Calculated properties

| Crystal | Space group | System | Method | Result | experiment |
|---|---|---|---|---|---|
| monoclinic V4Hf3N7 | C2/m, No. 12 | - | PBEsol | lowest q = 0 optical phonon frequency ν_opt (minus sign if imaginary) 82.18 cm-1 | - |
| rhombohedral NbLi3SeTe3 | R3m, No. 160 | - | PBEsol | lowest q = 0 optical phonon frequency ν_opt (minus sign if imaginary) 27.32 cm-1; ε_∞ (isotropic average) 4.497; n_avg (long-wavelength limit, mean over directions) 2.121 | - |
| orthorhombic NaH6PO6 | P2_12_12_1, No. 19 | external pressure of 7.5 GPa | r2SCAN | lowest q = 0 optical phonon frequency ν_opt (minus sign if imaginary) 80.70 cm-1; ε_∞ (isotropic average) 2.371; n_avg (long-wavelength limit, mean over directions) 1.540 | NaH6PO6 (P212121) at ambient pressure: refractive index = 1.4629 (single value) |
| monoclinic C10H16N4O4 | P2_1/c, No. 14 | - | PET-OMat-S+D3(BJ) (machine-learned potential) | lowest q = 0 optical phonon frequency ν_opt (minus sign if imaginary) 26.35 cm-1 | - |